DFT results

Calculations on a dinickel boride (101)/niobium carbide (100) stack with r2SCAN+rVV10 yield a work of separation of 3.56 J/m², a shortest distance across of 1.89 Å and a contact potential of 1.28 eV.